Q: What does r²SCAN give for Ba<sub>3</sub>HfTi<sub>2</sub>O<sub>9</sub> in P4/mmm, No. 123?
A: The formation enthalpy is -3.5 eV per atom.

Q: What does LDA give for TiHfGe<sub>2</sub>Si<sub>2</sub> in C2, No. 5?
A: The electronic density of states near the Fermi level (within about 0.2 eV) is 0.343 states/eV per atom.